Simulation summary

formula	case	theory	remark	result
amorphous Al2O3 with 7.2 OH per nm²	C atom (bonded to H and 2 C; one of 5 alike) of intact adsorbed benzaldehyde, coverage 0.90 per nm²	PBEsol ΔSCF on r²SCAN+rVV10 geometries	not checked against measurements; one small patch, and a learned potential made the glass; the surface is metastable, as it has a lower form; less sure, as electrons probably drifted into a level that the hole pulls down	core-level C 1s binding-energy shift (relative to C bonded to H and 2 C in gaseous benzaldehyde, a mean over 5 such atoms) -0.18 eV
m-zirconium(IV) oxide	carbon–lanthanum defect pair (CO–LaZr), charge +3, on the O site with 3 Zr at 2.05 to 2.16 Å, atom: C with 2 O at 1.31 to 1.32 Å and 2 Zr at 2.47 to 2.62 Å, part of the defect	PBEsol ΔSCF on r²SCAN geometries	such values missed their lab check; less sure, as charge may have moved towards the hole	C 1s core-level binding energy shift relative to interstitial C in charge state +4 -3.11 eV
bare Ru(0001) surface	C atom (bonded to 3 H and N; one of 8 alike) of intact adsorbed Hf(NMe2)4, adsorbate coverage of 0.99 per nm²	PBEsol ΔSCF on r²SCAN+rVV10 geometries	not checked against measurements	core-level C 1s binding-energy shift (relative to C bonded to 3 H and N in gaseous Hf(NMe2)4, a mean over 8 such atoms, after adding the adsorbate-free surface's work function) -0.34 eV
amorphous HfO2 with 6.7 OH per nm²	C atom (bonded to 3 H and Si; one of 3 alike) of intact adsorbed SiMe3(OH), coverage 0.84 per nm²	PBEsol ΔSCF on r²SCAN+rVV10 geometries	not checked against measurements; one small patch, and a learned potential made the glass	core-level C 1s binding-energy shift (relative to C bonded to 3 H and Si in gaseous SiMe3(OH)) -1.13 eV
amorphous SiO₂ with a surface Si-CH₃ density of 4.1 nm⁻²	C atom (in a molecule with no bond to the surface; bonded to 2 H and 2 C; one of 2 alike) of intact adsorbed BuPO3H2, adsorbate coverage of 0.69 per nm²	r²SCAN ΔSCF on r²SCAN+rVV10 geometries	not checked against measurements; one small patch, and a learned potential made the glass	core-level C 1s binding-energy shift (relative to C bonded to 2 H and 2 C in gaseous BuPO3H2, a mean over 2 such atoms) -0.93 eV; initial-state part of the C 1s shift (relative to C bonded to 2 H and 2 C in gaseous BuPO3H2, a mean over 2 such atoms) -0.34 eV; final-state (screening) part of the C 1s shift (relative to C bonded to 2 H and 2 C in gaseous BuPO3H2, a mean over 2 such atoms) -0.59 eV